Computed values

Calculations on TlLuTe<sub>2</sub> (space group R-3m) with r²SCAN+rVV10 yield a formation energy of -0.88 eV/atom.
Calculations on Al2O3 (space group Cmc21) with HSE06, on the structure from r²SCAN yield an electronic permittivity in HSE06 of 3.01. In experiments on Al2O3 (R-3c), the electronic permittivity is 3.1 (single crystal, 300 K).
With DFT-r2SCAN, we obtain for HfRu<sub>3</sub>B (space group Pm-3m) a net magnetic moment of 0.00 μB/atom.
Calculations on Tl4SeCl2 (space group I-42d) with r²SCAN+rVV10 yield a net magnetic moment of 0.00 μB/atom.
Calculations on AlI<sub>2</sub>Br (space group C2/m) with r²SCAN+rVV10 yield a density of 3.80 g/cm³, an energy above competing phases of 17 meV/atom and a cohesive energy of 2.92 eV/atom.
Calculations on In(H<sub>2</sub>PO<sub>2</sub>)<sub>3</sub> (space group R-3) with DFT-r2SCAN yield an electronic permittivity by r2SCAN of 2.68.
With DFT-r2SCAN, we obtain for RbTlO<sub>2</sub> (space group R-3m) a theoretical least direct gap of 1.34 eV.
With r²SCAN+rVV10, we obtain for Zn2PdBr6 (space group C2) a density of 4.61 g/cm³, an energy above competing phases of 76 meV/atom and a cohesive energy of 2.59 eV/atom.
With r²SCAN+rVV10, we obtain for TiCuSb (space group F-43m) a largest atomic moment of 1.19 μB, a magnetisation of 0.00 T, a size of the spin polarisation at Fermi level of 0.0 % and a lead of parallel spins over the best other order of -108 meV per magnetic atom.
With Boltzmann equation in PET-OMat (on a structure that the potential relaxed and DFT didn't), we obtain for HgZrV2O8 (space group I-4) (temperature: 300) a free path beyond which half of the heat is carried at 300 K by the Boltzmann equation in a learned potential of 4.0 nm.
With DFT-PBEsol, we obtain for Co4SrLiP4 (space group P4/mmm, no. 123) a lowest optical vibration at Γ of 76 cm⁻¹, a highest vibration at Γ, without the longitudinal shift of 485 cm⁻¹ and a root-mean-square frequency of the vibrations of 284 cm⁻¹.
With DFT-r2SCAN, we obtain for ZrICl (space group C2/m) a formation energy of -1.48 eV/atom.
With DFT-PBE, we obtain for LiLaAu<sub>2</sub> (space group Fm-3m) a density of 9.71 g/cm³, an energy above competing phases of 28 meV/atom, a cohesive energy of 3.66 eV/atom and a states at Fermi level of 0.62 per eV per atom.
With DFT-r2SCAN, we obtain for Be<sub>7</sub>SiN<sub>6</sub> (space group Pc) (window: 880 1010) (remark: with a line 91% as strong at 979 cm⁻¹) a strongest infrared line between 880 and 1010 cm⁻¹ of 936 cm⁻¹.
Calculations on ZrV<sub>2</sub>O<sub>6</sub>Br<sub>2</sub> (space group P-3m1) with DFT-HSE06 yield a theoretical least direct gap of 2.84 eV.
Calculations on barium thiocyanate (Ba(SCN)<sub>2</sub>) (space group C2/m) with DFT-r2SCAN yield an electronic permittivity by r2SCAN of 3.10.
Calculations on LiOsAl<sub>2</sub> (space group P4/mmm) with DFT-r2SCAN yield a formation energy of -0.40 eV/atom.
Calculations on MgHg (space group Pm-3m) with r²SCAN, from the optical spectrum yield a plasma energy of the free electrons of 9.79 eV.
With rev-vdW-DF2, we obtain for TlSe-type InGaSe<sub>2</sub> (space group I4/mcm) a net magnetic moment of 0.00 μB/atom.
Calculations on Sc2H2S (space group P63/mmc) with DFT-r2SCAN yield a density of 3.29 g/cm³, an energy above competing phases of 10 meV/atom, a cohesive energy of 4.45 eV/atom and a states at Fermi level of 0.24 per eV per atom.
With r²SCAN+rVV10, we obtain for LiSrBi<sub>2</sub>Br (space group P4/nmm) a formation energy of -1.09 eV/atom.
Calculations on Cs<sub>4</sub>MgBr<sub>6</sub> (space group I4/mcm) with DFT-r2SCAN yield a formation energy of -1.94 eV/atom.
With DFT-PBE, we obtain for BaGaH<sub>5</sub> (space group R32) a net magnetic moment of 0.00 μB/atom.
Calculations on Na<sub>2</sub>LiAuTe<sub>2</sub> (space group Ibam) with G0W0@r²SCAN (with r²SCAN's spin-orbit coupling added) yield a theoretical least direct gap by G0W0 with spin-orbit coupling of 3.60 eV and a theoretical excess of the least direct gap over the band gap by G0W0 with spin-orbit coupling of 0.33 eV.